Computed values

Formula  Symmetry  System  Functional  Remark  Result
B2 ZrOs  -  after r2SCAN structural relaxation  HSE06 + Boltzmann transport with a constant mean free path  the same calculation in r2SCAN missed its lab check  Hall carrier density at 295 K from the absolute value of the average Hall coefficient 1.46 ×10²² cm⁻³; carrier Hall mobility normalised to a mean free path of 1 nm at 295 K 1.78 cm² V⁻¹ s⁻¹
ZrCo3B2  P6/mmm, hexagonal  after r2SCAN structural relaxation  HSE06 + Boltzmann transport with a constant mean free path  the same calculation in r2SCAN missed its lab check; the lattice has imaginary phonons at 295 K in one or more functionals; the mean Hall coefficient's sign depends on the scattering that is assumed; so anisotropic that a polycrystal's value can lie far from the mean  Hall carrier density at 295 K from the absolute value of the average Hall coefficient 9.10 ×10²² cm⁻³
BiRe2O6  C2/c, monoclinic  structure optimized with r2SCAN, axes chosen so that a > c > b  HSE06 + Boltzmann transport with a constant mean free path  the same calculation in r2SCAN missed its lab check; so anisotropic that a polycrystal's value can lie far from the mean  Hall carrier density at 295 K from the absolute value of the average Hall coefficient 0.674 ×10²² cm⁻³; carrier Hall mobility normalised to a mean free path of 1 nm at 295 K 3.00 cm² V⁻¹ s⁻¹
BaAu2  P6/mmm, hexagonal  after r2SCAN structural relaxation  LAK + Boltzmann transport with a constant mean free path  the same calculation in r2SCAN missed its lab check  Hall carrier density at 295 K from the absolute value of the average Hall coefficient 0.797 ×10²² cm⁻³; carrier Hall mobility normalised to a mean free path of 1 nm at 295 K 3.04 cm² V⁻¹ s⁻¹
La3Ni3Zn  Cmcm, orthorhombic  crystal structure from r²SCAN, cell edges a, b, c in order of increasing length  LAK + Boltzmann transport with a constant mean free path  the same calculation in r2SCAN missed its lab check  Hall carrier density at 295 K from the absolute value of the average Hall coefficient 1.85 ×10²² cm⁻³; carrier Hall mobility normalised to a mean free path of 1 nm at 295 K 1.63 cm² V⁻¹ s⁻¹
Lu2Ni2In  Cmmm  r2SCAN structure, axes c < a < b  PBEsol + Boltzmann transport with a constant mean free path  the same calculation in r2SCAN missed its lab check; so anisotropic that a polycrystal's value can lie far from the mean  Hall carrier density at 295 K from the absolute value of the average Hall coefficient 5.64 ×10²² cm⁻³; carrier Hall mobility normalised to a mean free path of 1 nm at 295 K 0.832 cm² V⁻¹ s⁻¹
Bi2Ta3S6  P6_3/mcm, hexagonal  after r2SCAN structural relaxation  PBEsol + Boltzmann transport with a constant mean free path  the same calculation in r2SCAN missed its lab check  Hall carrier density at 295 K from the absolute value of the average Hall coefficient 0.397 ×10²² cm⁻³; carrier Hall mobility normalised to a mean free path of 1 nm at 295 K 4.37 cm² V⁻¹ s⁻¹
BaSn5  P6/mmm  r2SCAN structure  LAK + Boltzmann transport with a constant mean free path  the same calculation in r2SCAN missed its lab check; so anisotropic that a polycrystal's value can lie far from the mean  Hall carrier density at 295 K from the absolute value of the average Hall coefficient 9.24 ×10²² cm⁻³; carrier Hall mobility normalised to a mean free path of 1 nm at 295 K 0.522 cm² V⁻¹ s⁻¹
tetragonal BaNi2As2  I4/mmm, tetragonal  after r2SCAN structural relaxation  LAK + Boltzmann transport with a constant mean free path  the same calculation in r2SCAN missed its lab check; so anisotropic that a polycrystal's value can lie far from the mean  Hall carrier density at 295 K from the absolute value of the average Hall coefficient 14.5 ×10²² cm⁻³; carrier Hall mobility normalised to a mean free path of 1 nm at 295 K 0.366 cm² V⁻¹ s⁻¹
TaSn2  Fddd  r2SCAN structure, axes a < b < c  r2SCAN + Boltzmann transport with a constant mean free path  this method missed its lab check; the bands' parts of the mean Hall coefficient nearly cancel, so unequal scattering could change even its sign  Hall carrier density at 295 K from the absolute value of the average Hall coefficient 7.06 ×10²² cm⁻³; carrier Hall mobility normalised to a mean free path of 1 nm at 295 K 0.477 cm² V⁻¹ s⁻¹
CaRhIn  Pnma, orthorhombic  after r2SCAN structural relaxation, unit cell with b < a < c  r2SCAN with spin–orbit coupling + Boltzmann transport with a constant mean free path  the same calculation in r2SCAN missed its lab check  Hall carrier density at 295 K from the absolute value of the average Hall coefficient 2.05 ×10²² cm⁻³; carrier Hall mobility normalised to a mean free path of 1 nm at 295 K 1.96 cm² V⁻¹ s⁻¹
ScNi2Si2  I4/mmm, tetragonal  after r2SCAN structural relaxation  PBEsol + Boltzmann transport with a constant mean free path  the same calculation in r2SCAN missed its lab check  Hall carrier density at 295 K from the absolute value of the average Hall coefficient 10.0 ×10²² cm⁻³; carrier Hall mobility normalised to a mean free path of 1 nm at 295 K 0.687 cm² V⁻¹ s⁻¹
hexagonal YPdAl  P-62m  r2SCAN structure  r2SCAN with spin–orbit coupling + Boltzmann transport with a constant mean free path  the same calculation in r2SCAN missed its lab check; may not be converged; so anisotropic that a polycrystal's value can lie far from the mean  Hall carrier density at 295 K from the absolute value of the average Hall coefficient 9.80 ×10²² cm⁻³; carrier Hall mobility normalised to a mean free path of 1 nm at 295 K 0.479 cm² V⁻¹ s⁻¹
Mg3Ir  P6_3/mmc, hexagonal  after r2SCAN structural relaxation  r2SCAN with spin–orbit coupling + Boltzmann transport with a constant mean free path  the same calculation in r2SCAN missed its lab check  Hall carrier density at 295 K from the absolute value of the average Hall coefficient 5.28 ×10²² cm⁻³; carrier Hall mobility normalised to a mean free path of 1 nm at 295 K 0.714 cm² V⁻¹ s⁻¹
Ba3Pb5  Cmcm  r2SCAN structure, axes b < a < c  PBEsol + Boltzmann transport with a constant mean free path  the same calculation in r2SCAN missed its lab check  Hall carrier density at 295 K from the absolute value of the average Hall coefficient 7.34 ×10²² cm⁻³; carrier Hall mobility normalised to a mean free path of 1 nm at 295 K 0.219 cm² V⁻¹ s⁻¹
ε-TiH2  I4/mmm  r2SCAN structure  HSE06 + Boltzmann transport with a constant mean free path  the same calculation in r2SCAN missed its lab check  Hall carrier density at 295 K from the absolute value of the average Hall coefficient 1.95 ×10²² cm⁻³; carrier Hall mobility normalised to a mean free path of 1 nm at 295 K 1.96 cm² V⁻¹ s⁻¹
AuCu3-type YPd3  -  after r2SCAN structural relaxation  PBEsol + Boltzmann transport with a constant mean free path  the same calculation in r2SCAN missed its lab check  Hall carrier density at 295 K from the absolute value of the average Hall coefficient 2.00 ×10²² cm⁻³; carrier Hall mobility normalised to a mean free path of 1 nm at 295 K 2.15 cm² V⁻¹ s⁻¹
β-MgAgSb  -  after r2SCAN structural relaxation  PBEsol + Boltzmann transport with a constant mean free path  the same calculation in r2SCAN missed its lab check  Hall carrier density at 295 K from the absolute value of the average Hall coefficient 1.75 ×10²² cm⁻³; carrier Hall mobility normalised to a mean free path of 1 nm at 295 K 0.745 cm² V⁻¹ s⁻¹
NaAuSn  Pnma, orthorhombic  after r2SCAN structural relaxation, unit cell with b < a < c  PBEsol + Boltzmann transport with a constant mean free path  the same calculation in r2SCAN missed its lab check  Hall carrier density at 295 K from the absolute value of the average Hall coefficient 2.34 ×10²² cm⁻³; carrier Hall mobility normalised to a mean free path of 1 nm at 295 K 1.09 cm² V⁻¹ s⁻¹
PbPt2O4  P-1  r2SCAN structure, axes a < b < c  r2SCAN with spin–orbit coupling + Boltzmann transport with a constant mean free path  the same calculation in r2SCAN missed its lab check; so anisotropic that a polycrystal's value can lie far from the mean  Hall carrier density at 295 K from the absolute value of the average Hall coefficient 2.67 ×10²² cm⁻³; carrier Hall mobility normalised to a mean free path of 1 nm at 295 K 0.659 cm² V⁻¹ s⁻¹
Cu2HfIn  Fm-3m  r2SCAN structure  HSE06 + Boltzmann transport with a constant mean free path  the same calculation in r2SCAN missed its lab check  Hall carrier density at 295 K from the absolute value of the average Hall coefficient 2.68 ×10²² cm⁻³; carrier Hall mobility normalised to a mean free path of 1 nm at 295 K 1.84 cm² V⁻¹ s⁻¹
Heusler LiIrGa2  -  after r2SCAN structural relaxation  HSE06 + Boltzmann transport with a constant mean free path  the same calculation in r2SCAN missed its lab check  Hall carrier density at 295 K from the absolute value of the average Hall coefficient 10.8 ×10²² cm⁻³; carrier Hall mobility normalised to a mean free path of 1 nm at 295 K 0.687 cm² V⁻¹ s⁻¹
beta-PdBi  -  after r2SCAN structural relaxation, unit cell with b < a < c  PBEsol + Boltzmann transport with a constant mean free path  the same calculation in r2SCAN missed its lab check  Hall carrier density at 295 K from the absolute value of the average Hall coefficient 6.82 ×10²² cm⁻³; carrier Hall mobility normalised to a mean free path of 1 nm at 295 K 0.616 cm² V⁻¹ s⁻¹
Lu5NiPb3  P6_3/mcm, hexagonal  after r2SCAN structural relaxation  HSE06 + Boltzmann transport with a constant mean free path  the same calculation in r2SCAN missed its lab check  Hall carrier density at 295 K from the absolute value of the average Hall coefficient 1.01 ×10²² cm⁻³; carrier Hall mobility normalised to a mean free path of 1 nm at 295 K 2.58 cm² V⁻¹ s⁻¹